formula; functional; spacing [Å]
Nb(110) on LiF(110) (rock salt structure); r²SCAN+rVV10; 2.44
Pt(001)–Ta3N5(110) (pseudobrookite structure) interface; r²SCAN+rVV10; 1.71
Pt(111)–Ti-ended Ti5Si3(0001) (Mn5Si3 structure) interface; r²SCAN+rVV10; 1.09
Sn(100)–NaTaO3(120) (orthorhombic perovskite structure) interface; r²SCAN+rVV10; 2.07
Pt3Sn(111)–TiC(001) (rock salt structure) interface; r²SCAN+rVV10; 2.13
CuAu(101) on SnO2(100) (rutile structure); r²SCAN+rVV10; 1.72
Au(001)–Al-ended LiAlO2(101) (γ-LiAlO2 structure) interface; r²SCAN+rVV10; 1.67
Co(0001)–Bi2O3(−101) (bismite structure) interface; r²SCAN+rVV10; 2.15